Calculated properties

ωB97X-D3(BJ) predicts that gaseous V(NCO)4⁻ (triplet, anion of: tetrakis(isocyanato)vanadium) has a center–ligand internuclear distance R(V–N) of 1.930 Å, a smallest ∠(N–V–N) of 109 ° and a maximum N-V-N angle of 110 °.